Simulation summary

The (130) face of intermetallic YPdAu in Cmcm, no. 63 was studied in r2SCAN, where its surface energy equals 1.03 J/m².